Calculated properties

adsorbate-free Mo(110), surface Mo atom (bonded to 10 Mo; level with the surface's top heavy atom; one of 16 alike) | r2SCAN ΔSCF on r2SCAN+rVV10 geometries | molybdenum 3d5/2 electron binding energy below the Fermi level after calibration against a single experimental peak: 227.71 eV | Mo 3d5/2 relative binding energy (substrate line set to zero): -0.19 eV | initial-state Mo 3d5/2 chemical shift referenced to the substrate signal: -0.05 eV | screening component of the substrate-referenced molybdenum 3d5/2 binding-energy shift: -0.14 eV
c-BP, interstitial molybdenum (Moᵢ) | HSE (remark: a lower state may be missing; a charge may not be stable; this method missed its lab check) | max. stable charge state q: 2 e
Ca₄Rh₃H₁₂ in No. 229, r²SCAN geometry | HSE06 + Boltzmann transport with a constant mean free path (remark: the same calculation in r2SCAN missed its lab check; the mean Hall coefficient's sign depends on the scattering that is assumed) | apparent carrier concentration from the magnitude of the mean Hall coefficient at 295 K: 12.6 ×10²² cm⁻³ | Hall-effect mobility at 295 K per nm of carrier mean free path: 0.236 cm²/(V s)
hydroxylated α-cristobalite SiO₂(101) (single silanols, 4.9 OH/nm²), band of the bend of OH bonded to Si (the 3rd highest in wavenumber of 3 such; one mode per cell) at the reacting site after the step O-H* + Mo(NtBu)2(NMe2)2 → O-Mo(NtBu)2(NMe2)* + HNMe2, 1.6 nm² surface cell | GGA-PBEsol (remark: not checked against measurements; the product may have lower forms; less sure, as it couples to atoms that were held; rough, from few k-points) | in-plane IR intensity per cell (x + y): 11 km/mol
(101̄3)[12̄10] STGB in hcp Re | r²SCAN (remark: not checked against measurements) | W_sep (work of separation): 6.36 J/m^2
amorphous Ga2O3, O atom (bonded to 3 Ga; 3.90 Å from the defect) at interstitial H (charge -1; as a hydroxyl; nearest metals Ga at 2.4 Å, Ga at 2.4 Å, Ga at 2.8 Å, Ga at 3.2 Å and Ga at 3.4 Å) | HSE06 on r2SCAN geometries (remark: such values missed their lab check; a learned potential made the glass; metals trap two of the electrons, and in HSE06 such forms are almost never as stable as charge +1; includes a lasting rearrangement of the glass) | ¹⁷O quadrupole coupling C_Q (eQV_zz/h): 5.16 MHz
gaseous Zr(CH2Ph)Cl3, name: (benzyl)trichlorozirconium | B2GP-PLYP-D3(BJ)//ωB97X-D3(BJ) (remark: not checked against measurements; an electronic state is unsure) | EA_vert: 0.61 eV
SiH₂N(C(CH₃)(NCH₃))(CH₃)* → SiHN(C(CH₃)(NCH₃))(CH₃)* + H* on the Ru(0001) surface | harmonic transition-state theory on optB88-vdW//rev-vdW-DF2 (remark: the same calculation in rev-vdW-DF2 missed its lab check on barriers) | base-10 logarithm of the per-site reverse rate constant in s⁻¹ at 300 °C and unit coverages: 11.6
amorphous InGaZnO_x (In/Ga/Zn molar ratio 10/1/1), In atom (bonded to 6 O; 2.80 Å from the defect) at an O vacancy holding one H (charge -1; as H on metal; the missing O was bonded to 4 In; nearest metals In at 1.7 Å, In at 1.9 Å, In at 2.2 Å, In at 3.1 Å and In at 3.7 Å) | r²SCAN (remark: not checked against measurements; a learned potential made the glass; it may ionize in a larger cell; metals trap two of the electrons, and in HSE06 such forms are almost never as stable as charge +1; without the cell's charged background, about 0.2 eV higher per unit of positive charge; with the core hole its sign may differ) | In 1s binding energy shift in the initial-state approximation, relative to the In mean in the pristine film: -0.14 eV | initial-state chemical shift of the In 1s XPS binding energy from the same atom's defect-free value: 0.23 eV
AlN, substitutional silicon on the nitrogen site (Si_N), net magnetization 1 μB (q = +4), 2 μB (q = +3) | DD-r2SCAN (remark: it has rearranged away from the named sites; one charge is never the lowest (negative U); an unsure charge correction; one vibration describes it poorly; such barriers missed their lab check, and real ones can be far lower) | nonradiative electron capture barrier in the Marcus approximation, charge state +4 before capture: 1.70 eV | Marcus-theory energy barrier to hole capture, initial charge +3: 0.01 eV
amorphous InGaZnO_x (In/Ga/Zn molar ratio 3/1/2), O atom (bonded to 3 In and 1 Zn; 3.92 Å from the defect) at an O vacancy holding two H (charge 0; as two H on metals; the missing O was bonded to 2 In, 1 Ga and 1 Zn; nearest metals In at 2.1 Å, In at 2.1 Å, Ga at 2.3 Å, Zn at 2.8 Å and Ga at 3.3 Å) | r²SCAN (remark: such values missed their lab check; a learned potential made the glass; includes a lasting rearrangement of the glass) | ¹⁷O quadrupole coupling C_Q (eQV_zz/h): 1.57 MHz | electric-field-gradient (EFG) asymmetry η: 0.86
Cu in No. 225, interstitial N paired with Ti substituting for Cu, supercell size: 108 sites | RPBE on rescaled r2SCAN geometries (remark: not checked against measurements) | E_bind for the most energetically favourable geometry found (positive if bound): 1.453 eV
Sr-site co-doped Ruddlesden-Popper Sr₃Ti₂O₇ (1 La + 1 Na per 2-formula-unit cell), lowest arrangement found, stress-free, space group P1, the ideal Ruddlesden-Popper cell's axes a ≤ b | DFT-LDA (remark: the same calculation in r2SCAN+rVV10 missed its lab check; the cell is polar, so this may be a frozen ferroelectric's response) | soft-mode frequency along the a axis: 62 cm^-1 | soft-mode frequency (E ∥ b): 113 cm^-1 | soft TO mode frequency for E ∥ c: 184 cm^-1 | relative contribution of the soft mode to the lattice dielectric constant along a: 0.13 | relative contribution of the soft mode to the lattice dielectric constant along b: 0.14 | ratio of the soft-mode dielectric strength to the ionic permittivity along c: 0.12
gaseous GaHI2, name: hydridodiiodogallium | ωB97X-D3(BJ) | harmonic vibrational frequency of mode 1 of 6 (ascending order): 70 cm^-1 | harmonic vibrational frequency of mode 2 of 6 (ascending order): 241 cm^-1 | harmonic vibrational frequency of mode 3 of 6 (ascending order): 301 cm^-1 | harmonic vibrational frequency of mode 4 of 6 (ascending order): 421 cm^-1 | harmonic vibrational frequency of mode 5 of 6 (ascending order): 605 cm^-1 | harmonic vibrational frequency of mode 6 of 6 (ascending order): 2060 cm^-1
the reaction Ir(EtCp)* → Ir* + (EtCp)* on Al/Ir-terminated IrAl(110) | r2SCAN+rVV10//rev-vdW-DF2 (remark: this method puts whole depositions too far uphill) | ΔE_rxn (species adsorbed separately): 1.19 eV
a-Al₂O₃ surface, F surface density 7.2 nm⁻², reaction Al* + 3 F* + SiBr4(g) → Al vacancy + AlF2Br(g) + SiFBr3(g) at a top Al atom (originally bonded to 2 O and 2 F), 1.11 nm² supercell | HSE06-D3(BJ)//r2SCAN+rVV10 (remark: r2SCAN+rVV10 missed its lab check on which materials etch; one patch of a glass that a learned potential made; the surface is metastable, as it has a lower form) | energy of the overall reaction per atom removed: 2.95 eV